DFT results

compound & space group & functional & result \\
\hline
Cd3TeSe2 & Cc & G₀W₀@r2SCAN (with r2SCAN's spin-orbit coupling added) & calculated min. direct gap (G0W0, incl. SOC) 1.48 eV; lowest direct bandgap relative to the fundamental bandgap (one-shot GW with spin-orbit interaction) 0.00 eV \\
Sc6TeO12 & R-3 & DFT (r2SCAN) & ε(0) 17.8 \\
α-zinc pyrovanadate(001) slab & C2/c & DFT (r2SCAN) & surface energy per unit area 0.68 J m-2 \\
AlReGe & I4mm & DFT (r2SCAN) & crystallographic density Dx 11.10 g/cm^3; decomposition energy (negative if stable) -11 meV/atom \\
Fe12O13 & P-1 & r2SCAN+U & formation energy from the elements -1.46 eV atom⁻¹ \\
MnTiAs2(01-11) slab & P-3m1 & DFT (r2SCAN) & work function φ 4.15 eV \\
Y2Cr3O12 (yttrium chromate(VI)) & Fddd & r2SCAN+U & atomic volume 13.9 Å^3/atom \\
Ta3C2 & P-3m1 & DFT (r2SCAN) & formation energy from the elements -0.69 eV atom⁻¹ \\
TiCa6O8 & Fm-3m & DFT (r2SCAN) & formation energy from the elements -3.28 eV atom⁻¹ \\
OsAl3 & P63/mmc & DFT (r2SCAN) & rms group velocity of electrons at the Fermi energy 7.29 10⁵ m/s; a-axis plasma frequency 5.39 eV; plasma frequency along the b axis 5.39 eV; Drude plasma frequency for E ∥ c 2.60 eV \\
YNiAl2 & Cmcm & DFT (r2SCAN) & incompressibility 97 GPa \\
CdCN2 (cadmium carbodiimide) & R-3m & BSE on r2SCAN & X-ray linear dichroism (XLD) at the nitrogen K edge 3.24 Mb; energy of the first N K-edge peak below the conduction band minimum (BSE) 1.0 eV \\
W2BaO6 & C2/m & r2SCANh, of the electrons alone, at long wavelengths & Δn 0.576; index of refraction 2.097 \\
V2BiGdO8 & I-4m2 & HSE06 with independent particles & Abbe value based on the HSE06 electronic structure 24.5; HSE06 high-frequency dielectric constant in the independent-particle approximation 4.43; linear absorption coefficient at a wavelength of 193 nm from HSE06 hybrid-functional bands 62.78 per μm \\
WTi3N4 & Pm-3m & hybrid DFT (HSE06) & crystallographic density Dx 8.42 g/cm^3; decomposition energy (negative if stable) 153 meV/atom \\
YSrLiS3 & Cmcm & DFT (r2SCAN) & formation energy from the elements -2.22 eV atom⁻¹ \\
Nb3SiC(130) slab & Cmcm & r2SCAN+rVV10 & surface energy per unit area 2.24 J m-2 \\
Zn6Ru & Fm-3m & linear response in r2SCAN & λ 0.49 \\
V2BiLaO8 & I-4m2 & hybrid DFT (HSE06) & magnetization M 0.00 μB per atom \\
Al8Mn2Li & Cm & DFT (r2SCAN) & magnetization M 0.00 μB per atom \\
MoPd2 & Immm & G₀W₀@r2SCAN & G0W0 electron lifetime at 2 eV 4.0 fs; G₀W₀ IMFP for 2 eV electrons 2.2 nm; G₀W₀ IMFP for 5 eV electrons 1.6 nm; G0W0 quasiparticle lifetime of holes 2 eV below the Fermi level 8.4 fs; G0W0 hole inelastic mean free path at 2 eV 2.3 nm \\
ZrHf2N4 & Cmcm & DFT (r2SCAN) & phononic thermal conductivity κph parallel to the crystallographic a axis at 300 K from the BTE at the r2SCAN level 19.88 W/(m K); κ_lat,b (300 K, BTE, r2SCAN) 9.94 W/(m K); c-axis lattice thermal conductivity at 300 K from the Boltzmann transport equation with r2SCAN 8.42 W/(m K); thermal-conductivity-weighted median phonon mean free path at 300 K from r2SCAN BTE calculations 18.7 nm; lattice contribution to the thermal conductivity at 300 K (directional average, single isotope per element, r2SCAN + BTE) 12.90 W/(m K); four-phonon contribution to the total scattering rate of heat-carrying phonons at 300 K (BTE, r2SCAN) 10.2 % \\
Pt8Zr(411) slab & I4/mmm & DFT (r2SCAN) & surface energy per unit area 1.96 J m-2 \\
Bi2Ba5O2(010) slab & Ima2 & DFT (r2SCAN) & surface energy per unit area 0.48 J m-2 \\
Lu3P2Se & P-3m1 & DFT (r2SCAN) & crystallographic density Dx 8.60 g/cm^3; decomposition energy (negative if stable) -8 meV/atom; cohesion energy 5.61 eV atom⁻¹; electronic DOS g(EF) 0.19 per eV per atom \\
DyZnAsO & P4/nmm & Boltzmann equation in r2SCAN & fraction of the phonon thermal conductivity carried by interband tunneling at 300 K (r2SCAN BTE) 2.64 %; r2SCAN Boltzmann-transport lattice thermal conductivity anisotropy (highest/lowest direction) at 300 K 2.72; lowest directional κL at 300 K (r2SCAN, phonon BTE) 2.69 W/(m K); mean phonon Γ/ω at 300 K (r2SCAN BTE) 2.40 %; average κL (r2SCAN, 300 K) 5.77 W/(m K) \\
AlPrGeH & P4/nmm & DFT (r2SCAN) & incompressibility 77 GPa \\
YLaO2(11-23) slab & R-3m & DFT (r2SCAN) & work function φ 2.41 eV \\
W2CuYO8 & P2/c & r2SCAN0 & calculated smallest valence-to-conduction band separation at the same k-point 3.45 eV; calculated SOC-corrected band gap 3.25 eV; crystallographic density Dx 7.38 g/cm^3; decomposition energy (negative if stable) 20 meV/atom \\
Mg3CdSe4 & P-43m & strained cells' stresses (r2SCAN+rVV10) & longitudinal elastic constant supplied to AMSET 73 GPa \\
MoSe2 (molybdenum(IV) selenide) & R3m & HSE06+D3 & atomic volume 18.8 Å^3/atom \\
Cu2ZnSiTe3S & Cm & hybrid DFT (HSE06) & calculated VBM–CBM gap 1.20 eV \\